{"compound": "stannite CdCu2GeSe4", "system": "+1.6% uniaxial strain along [100]", "method": "PET-OMat-S+D3(BJ) (machine-learned potential)", "lowest optical phonon at the zone centre (negative if imaginary) [cm⁻¹]": 33.44}
{"compound": "Ca2O4Ti", "space_group": "Pbam", "method": "DD-RSH-CAM", "theoretical band gap [eV]": 5.90}
{"compound": "FrH3K2", "space_group": "P-3m1", "method": "DFT-r2SCAN", "mean electronic relative permittivity": 2.860, "long-wavelength refractive index (mean over directions)": 1.691, "birefringence (extraordinary less ordinary index)": 0.000}
{"compound": "Bi2OSe2", "space_group": "C2/m", "method": "rVV10", "bulk modulus [GPa]": 29}
{"compound": "Cs2GaScTe4", "space_group": "C2", "method": "DFT-r2SCAN", "lowest optical phonon at the zone centre (negative if imaginary) [cm⁻¹]": 24.90, "mean electronic relative permittivity": 4.570, "long-wavelength refractive index (mean over directions)": 2.138}
{"compound": "Co2P2Rb", "space_group": "I4/mmm", "method": "BLYP", "remark": "without LO-TO splitting", "top optical phonon [cm-1]": 355}
{"compound": "La5YAu4In2", "space_group": "I4mm", "method": "DFT-r2SCAN", "density [g/cm³]": 9.056, "mean distance to the nearest neighbour [Å]": 3.231, "lattice constant a [Å]": 5.324, "lattice constant c [Å]": 23.30, "mean distance from the In site to its 14 nearest neighbours [Å]": 3.567}
{"compound": "NbSiTi", "space_group": "I4/mmm", "method": "mBEEF", "theoretical band gap [eV]": 0.00}